| crystal | symmetry | experiment | functional | heat of formation [eV per atom] |
|---|---|---|---|---|
| cubic Ba$_{2}$FeSbO$_{6}$ | Fm$\bar{3}$m | - | DFT-HSE06 | -2.22 |
| tetragonal BaMg$_{4}$GeSb$_{2}$ | P4/mmm | - | HSEsol | -0.68 |
| Rb3Sb7 | P63 | - | DFT-r2SCAN | -0.36 |
| rhombohedral SrCa$_{4}$O$_{5}$ | R$\bar{3}$m | - | DFT-HSE06 | -2.93 |
| tetragonal LiScHfO$_{4}$ | I$\bar{4}$m2 | - | DFT-HSE06 | -3.32 |
| cubic MnNiCuIn | F$\bar{4}$3m | - | DFT-r2SCAN | -0.12 |
| cubic Gd$_{4}$Mg$_{3}$Ag$_{9}$ | Pm$\bar{3}$m | - | DFT-PBE | -0.27 |
| BaMg2Sb2 | P-3m1 | - | rev-vdW-DF2 | -0.82 |
| tetragonal Ti$_{5}$Se$_{4}$ | I4/m | - | DFT-r2SCAN | -1.18 |
| monoclinic La$_{2}$IrAu | P2$_{1}$/m | - | DFT-r2SCAN | -0.89 |
| tetragonal K$_{7}$Cu$_{2}$F$_{11}$ | I4/mmm | - | DFT-r2SCAN | -2.64 |
| AgMo6Se8 | R-3 | - | DFT-r2SCAN | -0.56 |
| YRu2 | P63/mmc | - | DFT-PBE | -0.30 |
| triclinic NbV(BO$_{3}$)$_{2}$ | P$\bar{1}$ | - | r2SCAN+U | -2.62 |
| Tl2HfI6 | P4/mnc | - | r2SCAN+rVV10 | -0.91 |
| CeSnF7 | P21 | - | r2SCAN+U | -3.51 |
| hexagonal ThGeSi | P$\bar{6}$m2 | - | DFT-r2SCAN | -0.55 |
| double perovskite Sr$_{2}$CrSbO$_{6}$ | C2/m | - | DFT-r2SCAN | -2.56 |
| cubic NaCu$_{3}$Co$_{4}$O$_{12}$ | Im$\bar{3}$ | - | DFT-r2SCAN | -1.05 |
| Li3SbS4 | P-43m | - | DFT-PBE | -0.79 |
| tetragonal Fe$_{3}$CoPt$_{2}$ | P4/mmm | - | DFT-PBE | -0.15 |
| trigonal Li$_{2}$IBr | P3m1 | - | DFT-HSE06 | -1.52 |
| rhombohedral PdBr$_{2}$ | R$\bar{3}$m | PdBr2 (P21/c): formation enthalpy -104.2 kJ/mol, or -0.36 eV/atom (298 K) | DFT-r2SCAN | -0.36 |
| tetragonal KCaN | P4/nmm | - | DFT-r2SCAN | -0.36 |
| cubic K$_{2}$CoCl$_{6}$ | Fm$\bar{3}$m | - | r2SCAN+U+rVV10 | -1.29 |
| tetragonal ThMnPN | P4/nmm | - | DFT-r2SCAN | -1.47 |
| tetragonal Gd$_{2}$NiO$_{4}$ | I4/mmm | - | DFT-PBE | -2.63 |
| monoclinic Pb$_{2}$TiTcO$_{6}$ | C2/m | - | DFT-HSE06 | -1.84 |
| CsNbSe3 | Cmc21 | - | r2SCAN+rVV10 | -1.17 |
| tetragonal Na$_{3}$MnSb$_{2}$ | I$\bar{4}$2d | - | DFT-r2SCAN | -0.39 |
| trigonal La$_{7}$CoN$_{2}$ | P$\bar{3}$m1 | - | DFT-r2SCAN | -0.61 |
| RbNiAuS2 | C2/m | - | r2SCAN+rVV10 | -0.69 |